First-principles data

PET-OMat-S (machine-learned potential) gives Ba2In6BiSb in Amm2 (remark: doubtful: it relaxed to a cell whose proportions differ from the given one's by over 8%) a VRH shear modulus G of 3.61 GPa, a Hill-averaged Young's modulus of 10.42 GPa, a highest Γ-point phonon frequency of the simulation cell of 129.5 cm^-1, a mixing enthalpy with respect to I4mm BaIn$_{3}$Bi and I4mm BaIn$_{3}$Sb of -0.203 meV/atom, a polycrystalline Poisson's ratio ν (Hill average) of 0.442 and a polycrystalline P-wave velocity of 2.341 km s⁻¹.
MACE-MPA-0 (machine-learned potential) predicts that Ba$_{4}$SbCl$_{5}$ in Immm has a VRH shear modulus G of 12.92 GPa, a Hill-averaged Young's modulus of 32.95 GPa, a polycrystalline Poisson's ratio ν (Hill average) of 0.276, a polycrystalline P-wave velocity of 3.400 km s⁻¹, a polycrystalline shear wave velocity of 1.893 km s⁻¹ and an elastic Debye temperature θ$_{D}$ of 184.9 K.